Computed values

An indium–oxygen divacancy in IGZO (space group P2/m, No. 10) (ordered cation sublattice, sites In(6 O, d̄ = 2.19 Å) and O(3 In + 1 Zn, d̄ = 2.12 Å), M = 1 μB at q = +2 and 2 μB at q = +1, metastable state for q = +1) was studied in HSE (remark: one charge is never the lowest (negative U); from an extrapolated curve; such values missed their lab check), where its E_rel (q = +1, from the q = +2 geometry) equals 0.87 eV and its Huang–Rhys factor for lattice relaxation after the charge-state change +2 → +1, evaluated in charge state +1 equals 45.